Calculated properties

1. ScNiSi [Pnma]: r2SCAN meta-GGA avg. Im ε_inter for λ from 800 to 2500 nm 25
2. Y5Ge3C [#193]: r2SCAN meta-GGA avg. Im ε_inter for λ from 800 to 2500 nm 21
3. LaScCu2 [#166]: r2SCAN meta-GGA avg. Im ε_inter for λ from 800 to 2500 nm 34
4. LaNb2Os2 [#139]: r2SCAN meta-GGA avg. Im ε_inter for λ from 800 to 2500 nm 29
5. Y12Ni5Sn [#71]: r2SCAN meta-GGA avg. Im ε_inter for λ from 800 to 2500 nm 35
6. ZrIrAl [#62]: r2SCAN meta-GGA avg. Im ε_inter for λ from 800 to 2500 nm 40
7. ScRu2Sn [#123]: r2SCAN meta-GGA avg. Im ε_inter for λ from 800 to 2500 nm 10
8. CoNi2Pd [#123]: r2SCAN meta-GGA avg. Im ε_inter for λ from 800 to 2500 nm 52
9. CoGe4 [#152]: r2SCAN meta-GGA avg. Im ε_inter for λ from 800 to 2500 nm 36
10. Hf3SiC [#63]: r2SCAN meta-GGA avg. Im ε_inter for λ from 800 to 2500 nm 20
11. BaMg6Bi4 [I4/mmm]: r²SCAN+rVV10 avg. Im ε_inter for λ from 800 to 2500 nm 9.2
12. SrMg2Au4Zn [R-3m]: r2SCAN meta-GGA avg. Im ε_inter for λ from 800 to 2500 nm 37
13. LuTiSi [#129]: r2SCAN meta-GGA avg. Im ε_inter for λ from 800 to 2500 nm 22
14. Ba4PdAu [#123]: r2SCAN meta-GGA avg. Im ε_inter for λ from 800 to 2500 nm 26
15. TaNb4Sb4 [#87]: r2SCAN meta-GGA avg. Im ε_inter for λ from 800 to 2500 nm 35
16. Ag2AuGeSe4 [I-4]: r²SCAN+rVV10 avg. Im ε_inter for λ from 800 to 2500 nm 7.7
17. MgNi2IrC [#123]: r2SCAN meta-GGA avg. Im ε_inter for λ from 800 to 2500 nm 27
18. ordered Hf0.5Zr1.5GeC [#156]: r2SCAN meta-GGA avg. Im ε_inter for λ from 800 to 2500 nm 21
19. Sc3AuSi3 [#12]: r2SCAN meta-GGA avg. Im ε_inter for λ from 800 to 2500 nm 33
20. Co2RhSe6 [#12]: r2SCAN meta-GGA avg. Im ε_inter for λ from 800 to 2500 nm 18
21. Pd6AuSn [C2/m]: r2SCAN meta-GGA avg. Im ε_inter for λ from 800 to 2500 nm 35
22. TiCuGaSi [#129]: r2SCAN meta-GGA avg. Im ε_inter for λ from 800 to 2500 nm 31
23. IrPtZn4Ge2 [#187]: r2SCAN meta-GGA avg. Im ε_inter for λ from 800 to 2500 nm 23
24. Sc2Pt2Ga3Si [#8]: r2SCAN meta-GGA avg. Im ε_inter for λ from 800 to 2500 nm 26
25. NbWSi [#62]: r2SCAN meta-GGA avg. Im ε_inter for λ from 800 to 2500 nm 44
26. TaNi3 [Pmmn]: r2SCAN meta-GGA avg. Im ε_inter for λ from 800 to 2500 nm 32
27. Th4GeAsS2 [P2/m]: r²SCAN+rVV10 avg. Im ε_inter for λ from 800 to 2500 nm 26
28. PtCu3Au [C2/c]: r2SCAN meta-GGA avg. Im ε_inter for λ from 800 to 2500 nm 24
29. Mg3WRh4 [#139]: r2SCAN meta-GGA avg. Im ε_inter for λ from 800 to 2500 nm 40
30. MnPtCu2 [#123]: r2SCAN meta-GGA avg. Im ε_inter for λ from 800 to 2500 nm 30
31. Sc2ZnB6 [#55]: r2SCAN meta-GGA avg. Im ε_inter for λ from 800 to 2500 nm 26
32. La2Pd3 [#64]: r2SCAN meta-GGA avg. Im ε_inter for λ from 800 to 2500 nm 33